Formula & Symmetry & Theory & Result \\
\hline
Ga$_{2}$Mg$_{3}$ & P4/mbm & r²SCAN & average volume of magnesium atoms by Bader partitioning 8.1 Å³; average volume of gallium atoms by Bader partitioning 37.5 Å³ \\
Rh2Pt4Sb & C2/m & r²SCAN & average volume of rhodium atoms by Bader partitioning 14.5 Å³; average volume of platinum atoms by Bader partitioning 16.1 Å³; average volume of antimony atoms by Bader partitioning 14.9 Å³ \\
CsF$_{6}$Re & R$\bar{3}$ & r²SCAN & average volume of cesium atoms by Bader partitioning 35.5 Å³; average volume of rhenium atoms by Bader partitioning 10.1 Å³; average volume of fluorine atoms by Bader partitioning 16.3 Å³ \\
PtAg3Au4 & Immm & r²SCAN & average volume of platinum atoms by Bader partitioning 18.1 Å³; average volume of silver atoms by Bader partitioning 15.9 Å³; average volume of gold atoms by Bader partitioning 18.1 Å³ \\